compound & functional & distance between the newly bonded Re and I atoms in the first product [angstrom] & Re–I Mayer bond order in the first product (new bond) & Re Hirshfeld charge (first product) [e] & distance between the newly bonded Si and Cl atoms in the second product [angstrom] & Mayer's bond order for the new silicon-chlorine bond in the second-listed product & Hirshfeld partial charge q(Si) in the second product [e] \\
\hline
the gas-phase ligand exchange ReCl5 + SiH2I2 → ReCl4I + SiH2ClI & ωB97X-D3(BJ) & 2.51 & 1.30 & 0.39 & 2.04 & 1.18 & 0.30 \\